{"compound": "clean (010) surface of orthorhombic NiSi (Pnma, b < a and b < c)", "system": "H2 adsorbed, supercell area of 1.13 nm²", "method": "r²SCAN+rVV10", "remark": "the slab has a lower form", "shortest H–Ni distance between the molecule and the surface (H in the molecule, Ni in the surface) [angstrom]": 1.68, "largest adsorption-induced H–H bond stretch in the molecule [%]": 10, "Bader charge of the adsorbate [e]": -0.03}